First-principles data

Task: estimate the DFT (PBEsol) result for ordered GaP<sub>0.6</sub>As<sub>0.4</sub> (space group C2, monoclinic).
Answer: average volume per atom 21.1 Å^3/atom

Task: estimate the DFT-LDA result for V<sub>2</sub>Mn (space group I4/mmm, tetragonal).
Answer: average volume per atom 11.5 Å^3/atom

Q: What does r2SCAN meta-GGA give for Ag<sub>2</sub>SiS<sub>3</sub> (space group P2<sub>1</sub>/c, monoclinic)?
A: The average volume per atom is 21.4 Å^3/atom.

Q: What does r2SCAN meta-GGA give for Ba<sub>2</sub>SrS<sub>3</sub> (space group P-3m1, trigonal)?
A: The average volume per atom is 31.2 Å^3/atom.